First-principles data

the gas-phase reaction B(NiPr2)3 → B(NiPr2)2 + NiPr2 was studied in a collision-limit estimate on ωB97M(2)//PBE0-D3(BJ) (remark: not checked against measurements), where its log10 of an upper bound on the high-pressure rate constant in s⁻¹ (200 °C) equals -21.0, its log10 of an upper bound on the high-pressure rate constant in s⁻¹ (300 °C) equals -13.4 and its log10 of an upper bound on the high-pressure rate constant in s⁻¹ (400 °C) equals -8.0.

the gas-phase ligand exchange MoOCl3 + SiH2I2 → MoOCl2I + SiH2ClI was studied in CCSD(T)//ωB97X-D3(BJ) (remark: not checked against measurements), where its reaction enthalpy at 298 K equals -29.1 kJ/mol.

Within rev-vdW-DF2, the reaction HCN* → CN* + H* on Al/Sc-terminated Al3Sc(111) (remark: this method missed its lab check) is found to have an activation barrier from the adsorbed reactant of 1.07 eV and an energy of the transition state relative to the gas-phase reactant of -0.67 eV.

cyclo[CCH(O)CH2CH2CHCH]* + * → cyclo[CCH(O)CH2CHCHCH]* + H* over Ru(10-11) was studied in rev-vdW-DF2 (remark: this method missed its lab check), where its activation barrier from the adsorbed reactant equals 0.30 eV.

A Zn atom (bonded to 5 O; to 4 O without the defect; 2.57 Å from the defect) at interstitial H (charge -1; as a hydroxyl; nearest metals Ga at 2.5 Å, Ga at 2.6 Å, Zn at 2.6 Å, In at 2.7 Å and Ga at 2.8 Å) in amorphous InGaZnO4 cooled from the melt at 270 K/ps was studied in r²SCAN (remark: not checked against measurements; a learned potential made the glass; it may ionize in a larger cell; metals trap two of the electrons, and in HSE06 such forms are almost never as stable as charge +1; includes a lasting rearrangement of the glass; without the cell's charged background, about 0.2 eV higher per unit of positive charge; with the core hole its sign may differ), where its initial-state Zn 1s binding-energy shift (relative to its element's mean in the defect-free film) equals 0.34 eV and its initial-state Zn 1s binding-energy shift (relative to the same atom without the defect) equals 0.23 eV.

Within r2SCAN+rVV10//rev-vdW-DF2, CHCHC adsorbed on Ni/Si-terminated NiSi(010) (axes b < a < c) (remark: the same calculation in rev-vdW-DF2 missed its lab check) is found to have a formation energy (against CH4(g) and H2(g)) of 3.27 eV.

solid Rh(hfac)3 (hypothetical P21/c molecular crystal with 4 formula units in the primitive cell, packing taken from the Cr analog) was studied in r2SCAN+rVV10//rev-vdW-DF2 (remark: the same calculation in rev-vdW-DF2 missed its lab check on differences between like compounds), where its static sublimation energy (no vibrations) equals 155.0 kJ/mol and its sublimation enthalpy at 298 K (estimated as the static energy minus 2RT) equals 150.0 kJ/mol.

Within r2SCAN with HSE06 band edges, W at an interstitial site (W_i) in alpha-aluminum oxide [No. 167] (remark: a lower state may be missing; spin-orbit coupling matters here, and is left out; less sure for a partly filled d or f shell; an unsure finite-size correction; the host's gap may be too narrow; the guest may have taken a host atom's site) is found to have a transition level above valence band (+3/+2) of 4.60 eV and a transition level below conduction band (+3/+2) of 3.51 eV.

Within r²SCAN, Pt2CuIn [No. 123] (geometry optimized at the r²SCAN level) is found to have a ballistic conductance per area (across the (001) plane) of 0.573 ×10¹⁵ S/m², a ballistic conductance per area (across the (100) plane) of 0.432 ×10¹⁵ S/m², a ballistic conductance per area (across the (110) plane) of 0.437 ×10¹⁵ S/m², a ballistic conductance per area (across the (101) plane) of 0.531 ×10¹⁵ S/m² and a ballistic conductance per area (across the (111) plane) of 0.507 ×10¹⁵ S/m².

Within HSE, the Au–C complex (Au_Si–C_Si) in diamond cubic silicon (charge -1, spin 1, about C3v symmetry, nucleus: C with 3 Si at 1.92 Å and 1 Au at 2.26 Å, part of the defect, 2.26 Å from the atom with the most spin) is found to have a principal ¹³C hyperfine value (smallest in size) of -4.08 MHz, a principal ¹³C hyperfine value (middle in size) of -4.08 MHz, a principal ¹³C hyperfine value (largest in size) of -8.08 MHz and a core-polarization part of the isotropic ¹³C hyperfine coupling of -0.68 MHz.

Within r²SCAN, the F–F complex (F_i–F_i) in 4H-silicon carbide (4H polytype, 0 charge state, C1 symmetry) is found to have a bond length F-C (at the defect) of 1.571 Å, a mean distance from F to 2 Si neighbours (for the defect's F nearest to Si) of 1.845 Å and a net spin moment of 0 μB.

Within scalar-relativistic MP2, a neutral Sn atom interacting with a neutral La atom in vacuum (lowest electronic state found, unrestricted calculation) (remark: unlike r2SCAN's) is found to have a net number of unpaired spins (0.6 Å apart) of 3.

the gas-phase dissociation MgCpH⁻ → MgH + Cp⁻ was studied in ωB97M-V//ωB97X-D3(BJ) (remark: not checked against measurements; more diffuse functions might bind the anion more; the ion is at best metastable), where its dissociation energy at 0 K equals 1.64 eV.

A Sn dopant on an Al site (Sn_Al) in wurtzite aluminum nitride [No. 186] (direction-averaged, q = +1, n_def = 1e20 cm⁻³, carrier-phonon scattering not included) was studied in HSE06 (partly with r2SCAN force constants) + T-matrix and Boltzmann transport (remark: the same calculation in r2SCAN missed its lab check on dopants that give free carriers; the defect's scattering is probably a little low), where its lattice thermal conductivity at 300 K (free paths limited by boundaries to 20 nm) equals 29.4 W/(m K), its lattice thermal conductivity at 300 K (free paths limited by boundaries to 100 nm) equals 60.1 W/(m K) and its lattice thermal conductivity at 300 K (free paths limited by boundaries to 1000 nm) equals 91.7 W/(m K).

Within r2SCAN+rVV10 on rescaled rev-vdW-DF2 geometries, Pt in place of one Al atom 4.2 Å below the Al/Ru-terminated RuAl(110) surface (remark: the same calculation in rev-vdW-DF2 missed its lab check on pure metals; the slab may have a lower magnetic state) is found to have a substitution energy (Pt taken from solid Pt, Al returned to solid Al) of 1.90 eV.

Within ωB97M-V//ωB97X-D3(BJ), gaseous SiH2(SMe2) (name: (dimethyl sulfide)dihydridosilicon) is found to have a Si 3p share of the orbital emptied by vertical ionization of 62 %, a Si 3s share of the orbital emptied by vertical ionization of 23 %, a H 1s share of the orbital emptied by vertical ionization of 9 % and a root-mean-square radius of the orbital emptied by vertical ionization of 1.7 Å.